Task: estimate the r2SCAN+rVV10 result for I41/amd ScPO4(110) on R-3c Ga2O3(01-12).
Answer: work of separation 0.727 J/m2, shortest interatomic distance across the interface 1.94 Å and interface dipole Δ 0.688 eV